Simulation summary

HSE06 on r2SCAN geometries run on amorphous InGaZnO_x (In/Ga/Zn molar ratio 1/3/6), O atom (bonded to 1 In, 1 Ga and 1 Zn; 1.61 Å from the defect) at interstitial H (charge +1; as a hydroxyl; nearest metals Ga at 2.4 Å, In at 2.6 Å, In at 2.6 Å, Zn at 2.7 Å and Zn at 2.9 Å) (remark: such values missed their lab check; a learned potential made the glass) finished: quadrupole coupling C_Q of ¹⁷O = -5.04 MHz
DFT (r2SCAN) run on amorphous InGaZnO4, O atom (bonded to 2 Ga and 1 Zn; to 1 In, 2 Ga and 1 Zn without the defect; 3.20 Å from the defect) at an O vacancy (charge 0; the missing O was bonded to 1 In, 1 Ga and 2 Zn; nearest metals Ga at 1.8 Å, In at 2.3 Å, Zn at 2.5 Å, Zn at 2.5 Å and Zn at 3.2 Å) (remark: such values missed their lab check; a learned potential made the glass) finished: quadrupole coupling C_Q of ¹⁷O = 3.84 MHz, field-gradient asymmetry η = 0.25
DFT (r2SCAN) run on amorphous InGaZnO_x (In/Ga/Zn molar ratio 3/1/2), O atom (bonded to 1 In and 2 Ga at 1.83 to 2.16 Å), melt-quench model no. 7, without defects (remark: such values missed their lab check; a learned potential made the glass) finished: quadrupole coupling C_Q of ¹⁷O = 5.41 MHz, field-gradient asymmetry η = 0.28
HSE06 on r2SCAN geometries run on a-Ga-Zn-O (cation ratio Ga:Zn = 5:1), O atom (bonded to 3 Ga; 2.60 Å from the defect) at an O vacancy holding one H (charge +1; as H on metal; the missing O was bonded to 3 Ga; nearest metals Ga at 1.8 Å, Ga at 2.2 Å, Ga at 2.4 Å, Ga at 3.3 Å and Ga at 3.5 Å) (remark: such values missed their lab check; a learned potential made the glass) finished: quadrupole coupling C_Q of ¹⁷O = 5.78 MHz
HSE06 on r2SCAN geometries run on amorphous InGaZnO_x (In/Ga/Zn molar ratio 2/1/2), O atom (bonded to 1 Ga and 3 Zn at 1.90 to 2.08 Å), melt-quench model no. 1, without defects (remark: such values missed their lab check; a learned potential made the glass) finished: quadrupole coupling C_Q of ¹⁷O = -2.63 MHz
LAK on r2SCAN geometries run on amorphous InGaZnO_x (In/Ga/Zn molar ratio 2/1/3), O atom (bonded to 1 In, 1 Ga and 1 Zn at 1.87 to 2.03 Å), melt-quench model no. 2, without defects (remark: such values missed their lab check; a learned potential made the glass) finished: quadrupole coupling C_Q of ¹⁷O = 4.89 MHz
HSE06 on r2SCAN geometries run on amorphous InGaZnO_x (In/Ga/Zn molar ratio 5/1/6), O atom (bonded to 1 In and 2 Zn; 3.72 Å from the defect) at an O vacancy (charge +2; the missing O was bonded to 2 In and 1 Ga; nearest metals In at 2.2 Å, Ga at 2.5 Å, Zn at 3.2 Å, Zn at 3.3 Å and In at 3.3 Å) (remark: such values missed their lab check; a learned potential made the glass; includes a lasting rearrangement of the glass) finished: quadrupole coupling C_Q of ¹⁷O = 4.62 MHz
HSE06 on r2SCAN geometries run on amorphous In-Ga-Zn oxide (In:Ga:Zn = 3:2:1), O atom (bonded to 2 In and 1 Ga; 3.81 Å from the defect) at interstitial H (charge +1; as a hydroxyl; nearest metals Ga at 2.4 Å, Ga at 2.7 Å, In at 2.8 Å, Ga at 3.1 Å and Ga at 3.4 Å) (remark: such values missed their lab check; a learned potential made the glass) finished: quadrupole coupling C_Q of ¹⁷O = 5.60 MHz
DFT (r2SCAN) run on amorphous InGaZnO_x (In/Ga/Zn molar ratio 1/1/4), O atom (of a hydroxyl; neighbours Zn at 2.02 Å (which has 4 O), Zn at 2.27 Å (5 O), In at 2.30 Å (6 O); H at 0.972 Å; 0.97 Å from the defect) at interstitial H (charge -1; as a hydroxyl; nearest metals Zn at 2.5 Å, In at 2.5 Å, Zn at 2.6 Å, Zn at 2.6 Å and In at 2.7 Å) (remark: such values missed their lab check; a learned potential made the glass; it may ionize in a larger cell; metals trap two of the electrons, and in HSE06 such forms are almost never as stable as charge +1; includes a lasting rearrangement of the glass) finished: quadrupole coupling C_Q of ¹⁷O = -5.82 MHz, field-gradient asymmetry η = 0.45
DFT (r2SCAN) run on amorphous InGaZnO_x (In/Ga/Zn molar ratio 1/2/1), O atom (bonded to 2 Ga and 1 Zn at 1.80 to 2.02 Å), melt-quench model no. 3, without defects (remark: such values missed their lab check; a learned potential made the glass) finished: quadrupole coupling C_Q of ¹⁷O = 4.96 MHz, field-gradient asymmetry η = 0.48